formula; system; method; remark; Fermi-contact hyperfine coupling a for silicon-29 [MHz]; ²⁹Si dipolar hyperfine coupling T (A∥ = a_iso + 2T) [MHz]
4H-carborundum; point defect Os_Si, 4H polytype, charge +1, spin 1/2, on the quasi-cubic site of Si, about Cs symmetry, nucleus: Si with 4 C at 1.87 to 1.91 Å, 3.11 Å from the atom with the most spin, mean of 4 alike; HSE06; the isotropic part lacks core polarization; -28.4; -3.89
c-elemental silicon; Li_i-Au_Si pair, charge 0, spin 1, about C3v symmetry, nucleus: Si with 4 Si at 2.33 to 2.35 Å, 6.11 Å from the atom with the most spin, mean of 3 alike; HSE06; "the ground state is unsure; the isotropic part lacks core polarization"; -6.23; -1.64